Calculated properties

## Al2ScGaO6 (aluminum scandium gallium oxide) (space group Cm)
BLYP results
remark: doubtful
directional harmonic mean hole mass ⟨1/mh*⟩⁻¹: 2.843 m_0

## YScIn2N4 (yttrium scandium indium nitride) (space group R-3m)
DFT (LDA) results
directional harmonic mean hole mass ⟨1/mh*⟩⁻¹: 0.591 m_0